Calculated properties

When La2Ni15Au2 in #166 is calculated with r2SCAN with spin–orbit coupling, the anisotropy constant K is 0.64 MJ/m³, the E_MCA is 0.068 meV per magnetic atom, the anisotropy field is 5.1 T, the hardness parameter κ is 2.87, the theoretical (BH)_max is 19 kJ/m³ and the spin-only saturation magnetization μ₀M_s is 0.31 T.

We ran r2SCAN with spin–orbit coupling on Ta4Nb3Fe in #123 and found that its anisotropy constant K is 1.48 MJ/m³, its E_MCA is 1.3 meV per magnetic atom and its spin-only saturation magnetization μ₀M_s is 0.08 T.